Formula & Space group & System & Method & Remark & Top optical phonon [cm-1] \\
\hline
CuPt-ordered Ga$_2$PAs & - & +1.5% strain applied along the [11$\bar{2}$0] axis & GFN1-xTB (tight binding) & without LO-TO splitting & 303 \\
H$_2$ZnO$_2$ & - & two-dimensional structure, biaxially strained in plane by +2% & PET-OMat-S (machine-learned potential) & without LO-TO splitting & 3780 \\
GaSbSeTe2 & - & sheet & DFT-PBEsol & without LO-TO splitting & 199 \\
ScNbO$_4$ & No. 115 & - & DFT-PBE & without LO-TO splitting & 636 \\